Simulation summary

PW6B95-D3(BJ)//ωB97X-D3(BJ) gives the gas-phase reaction Hf(CH3O)3Cp + C6H5OH → Hf(OC6H5)(CH3O)2Cp + CH3OH (second reactant: a molecular model of a phenolic hydroxyl; surface modeled: an oxidised carbon mask, or a resist) (remark: not checked against measurements; the saddle lies below the separated products) an enthalpy of activation at 298 K (singlet pathway, from separated reactants) of -15.0 kJ/mol.

ωB97M-V//ωB97X-D3(BJ) predicts that the vapor-phase conversion of NbCl₅ and Si₂H₆ into NbHCl₄ and SiH₃SiH₂Cl by exchange of ligands (remark: not checked against measurements) has an enthalpy of activation at 298 K (singlet pathway, from separated reactants) of 65.2 kJ/mol.